Calculated properties

trigonal Ag2As2CaSr (P-3m1), (11-20) surface, 11.1 Å film by PBEsol => surface energy 0.8 J m-2
tetragonal Al4CoIr5 (P4/mmm), (110) surface, 8.4 Å film by HISS => magnetic moment 0.3 Bohr magnetons per atom
AgF5K, (100) thin film, about 13 Å thick (on the ordered crystal's own axes), with Br for the outermost F by HSE06 => workfunction 8.0 eV
trigonal Cl6Cr2In (P-31m) by PBEsol => DOS near E_F (about ±0.2 eV) 0.715 states/eV per atom, degree of spin polarisation around E_F 100 %
BeSb2Sn, (110) thin film, about 11 Å thick (on the ordered crystal's own axes) by r2SCAN => workfunction 4.7 eV
A15 GeMo3 (Pm-3n), zinc substitutional on molybdenum, 1 in 24 by r2SCAN => lattice constant a 4.940 Å, average nearest-neighbor distance at the 14-coordinate dopant site 2.869 Å, volumetric strain based on volume per atom 0.014 %
trigonal AlAsGa5P5 (P3m1), neutral antisite arsenic on the gallium sublattice (site 3 of 5), 48-atom cell, from the pure elements by LDA => energy of formation 2.2 eV
tetragonal SSiY2 (I4_1/amd), (001) surface, 11.3 Å film by optB88-vdW => workfunction 4.0 eV